MACE-MPA-0 (machine-learned potential) run on CaMgSc8Cd2Zn4 (P2/m) finished: G_VRH = 20.77 GPa, Hill Young's modulus E_H = 55.23 GPa, ν (Hill average) = 0.330, polycrystalline longitudinal elastic wave velocity v_l = 4.305 km s⁻¹, isotropic aggregate V_S = 2.169 km s⁻¹, Debye temperature (elastic) = 260.8 K
EAM (force field) run on Co5Cu3 (R-3m) finished: G_VRH = 62.24 GPa, Hill Young's modulus E_H = 165.0 GPa, elastic modulus C11 = 269.4 GPa, elastic modulus C12 = 116.7 GPa, elastic modulus C13 = 91.22 GPa, elastic modulus C33 = 283.4 GPa
PET-OMat-S (machine-learned potential) run on Ti3PtB4 (Pmmm) finished: G_VRH = 162.3 GPa, Hill Young's modulus E_H = 392.0 GPa, ν (Hill average) = 0.207, polycrystalline longitudinal elastic wave velocity v_l = 7.572 km s⁻¹, isotropic aggregate V_S = 4.601 km s⁻¹, Debye temperature (elastic) = 694.8 K
SevenNet-0 (machine-learned potential) run on hexagonal close-packed Ni finished: G_VRH = 85.51 GPa, Hill Young's modulus E_H = 226.6 GPa, elastic modulus C11 = 344.2 GPa, elastic modulus C12 = 174.2 GPa, elastic modulus C13 = 130.4 GPa, elastic modulus C33 = 384.0 GPa [measured: Ni (Fm-3m): shear modulus = 76 GPa (electroformed), Young's modulus = 207 GPa (bulk)]